potassium ruthenium oxide (K$_3$RuO$_3$) (space group P4$_2$/mnm) by HSE06 => calculated least direct gap 3.11 eV